Simulation summary

A neutral He interstitial in Pb5Se4Te in I4/mmm (30-atom cell) was studied in DSH, where its calculated largest energy gap near the Fermi level equals 0.539 eV and its calculated HOMO-LUMO energy gap ΔEHL equals 0.539 eV. Within MACE-MPA-0 (machine-learned potential), ZrPbO₄ in I4₁/a is found to have a mean atomic volume of 12.7 Å^3/atom. Within r2SCAN+D3(BJ), a (010)-oriented MgLa₂IrO₆ surface in P2₁/c (11.2 Å thick) is found to have an EA of 4.27 eV. Within r2SCAN+D3(BJ), a (110)-oriented Pd₇SnP₂ surface in Fmmm (4.0 Å thick) is found to have an electron work function of 4.66 eV. A (001)-oriented slab of Fe₂PdNi₆ (slab thickness of about 7 Å, surface indexed in the ordered cell) was studied in PBEsol+DMFT, where its maximum long-time d-shell magnetic moment in the paramagnetic phase equals 2.605 μ_B and its largest unscreened (instantaneous) d-shell local moment equals 2.793 μ_B. SrCaZn₂Cl₈ in I-4 was studied in SevenNet-0 (machine-learned potential), where its mean atomic volume equals 25.4 Å^3/atom. Within WC, the (110) surface of Ni2GaSi in P4/mmm (5.9 Å film) is found to have an electron work function of 4.76 eV. An Os-on-Ru substitution (OsRu) in YRu₄P₂ in P4₂/mnm (site fraction 1/16) was studied in LDA, where its density of states within about 0.4 eV of the Fermi energy equals 0.764 states/eV per atom. Within PBEsol, a (001)-oriented Cs₂CaF₄ surface in I4/mmm (7.4 Å thick) is found to have a surface energy per unit area of 0.14 J m-2. a (11-20)-oriented InSn surface in P-6m2 (9.7 Å thick) was studied in rVV10 (remark: doubtful: it includes the strain energy of another functional's geometry), where its surface energy per unit area equals 0.48 J m-2. a (010)-oriented Cu₅P₂ surface in Ibam (11.1 Å thick) was studied in PBEsol, where its surface energy per unit area equals 1.06 J m-2. Sr2Sn3O8 in C2/m was studied in PBEsol, where its strong-absorption onset (α = 10 μm⁻¹) equals 3.888 eV, its optical reflectivity at a wavelength of 589 nm equals 11.94 %, its index of refraction at 589 nm equals 2.056, its optical constant k at λ = 589 nm equals 0.000, its index of refraction at 193 nm equals 2.316 and its optical constant k at λ = 193 nm equals 0.607.